First-principles data

1. kyawthuite (bismuth antimonate) (C2/c): DFT (r2SCAN) calculated direct gap E_g^dir 3.37 eV
2. monoclinic Al1 Cl6 Mn1 (C2), (011) facet: r2SCAN+rVV10 surface energy per unit area 0.23 J m⁻²